[HSE06-D3(BJ)//r²SCAN+rVV10 with a ωB97M-V cluster correction] Si(100)-(2×1), with one H on each dimer atom, etch step (*Si)2(*SiH)SiH + Br(g) → (*Si)2(*SiH)Si• + HBr(g) (Br• taking H), 1.18 nm² cell (remark: r2SCAN+rVV10 missed its lab check on barriers; a barrierless path may exist; a lower path may exist; semilocal DFT tends to lower or remove radicals' barriers; the saddle may be that of another motion): activation barrier (from the start of the path) = -0.01 eV
[RPBE//r²SCAN+rVV10] otherwise H-terminated Ge(001)-(2×1), reaction Si3H8(g) → Si2H5* + SiH3* (dissociative adsorption; Si2H5 goes to the Ge atom and SiH3 to the Sn atom) at neighbouring atoms of two dimers in one row (bare Ge and bare Sn), cell cross-section 2.56 nm² parallel to the surface (remark: r2SCAN+rVV10 missed its lab check on barriers; a lower path may exist): activation barrier (from the adsorbed state) = 0.54 eV, transition-state energy (relative to the separated reactants) = 0.95 eV, reverse barrier = 1.70 eV, overall barrier (largest rise from any state to a later one) = 0.95 eV
[RPBE//r²SCAN+rVV10] (101) surface of α-cristobalite SiO₂ with 4.9 F/nm², ligand transfer F* + BI3 → I* + BFI2, which hands I to a top Si atom (originally bonded to 3 O and 1 F), simulation cell with a 1.63 nm² cross-section parallel to the surface (remark: r2SCAN+rVV10 missed its lab check on barriers): activation barrier (from the adsorbed state) = 1.68 eV, transition-state energy (relative to the separated reactants) = 1.95 eV, reverse barrier (from the adsorbed products) = 1.66 eV, overall barrier (largest rise from any state to a later one, desorption included) = 1.95 eV
[HSE06-D3(BJ)//r²SCAN+rVV10] clean (110) face of SnO₂ in the tetragonal rutile structure, etch step Br2(g) → Br (on 1 O) + Br (on 1 Sn) (Br2 breaking its Br-Br bond), computational cell spanning 1.29 nm² in the surface plane (remark: not checked against measurements; may be too low, as electrons may enter the slab's coarsely sampled conduction band; sensitive to the slab's thickness): activation barrier (from the adsorbed state) = 0.31 eV, transition-state energy (relative to the separated reactants) = -0.73 eV, reverse barrier = 0.59 eV
[rev-vdW-DF2//r²SCAN+rVV10] HfF4(-111), ligand transfer F* + Hacac → acac* + HF, which hands acac to a top Hf atom (originally bonded to 6 F), 1.78 nm² cell (remark: r2SCAN+rVV10 missed its lab check on barriers): activation barrier (from the adsorbed state) = 0.89 eV, transition-state energy (relative to the separated reactants) = -0.53 eV, reverse barrier (from the adsorbed products) = 0.55 eV
[HSE06-D3(BJ)//r²SCAN+rVV10] H-terminated Ge(111) (one H per surface Ge atom), etch step (*Ge)SiH(OH)2 → *GeH + Si(OH)2(g) (Si(OH)2 leaving), computational cell spanning 1.25 nm² in the surface plane (remark: r2SCAN+rVV10 missed its lab check on barriers; the group first parts from its back bond): activation barrier = 2.36 eV, reverse barrier (from the adsorbed products) = 0.69 eV
[rev-vdW-DF2//r²SCAN+rVV10] β-PbF₂(111) slab, ligand transfer F* + Si(CH3)4 → CH3* + SiF(CH3)3, which hands CH3 to a top Pb atom (originally bonded to 7 F), simulation cell with a 1.35 nm² cross-section parallel to the surface (remark: r2SCAN+rVV10 missed its lab check on barriers; a lower path may exist; a surface atom is also pulled from its site): activation barrier (from the adsorbed state) = 1.88 eV, transition-state energy (relative to the separated reactants) = 1.62 eV, overall barrier (largest rise from any state to a later one, desorption included) = 1.88 eV
[r²SCAN+rVV10] bare anatase TiO2(101), etch step NF3(g) → F (on 1 Ti) + F (on 2 Ti) + NF (on 1 O), which frees NOF, with the surface's Ti-O and Ti-O parted (NF3 breaking its N-F bond), 1.16 nm² cell (remark: not checked against measurements): activation barrier (from the adsorbed state) = 0.62 eV, transition-state energy (relative to the separated reactants) = 0.18 eV, reverse barrier = 4.07 eV, overall barrier (largest rise from any state to a later one) = 0.62 eV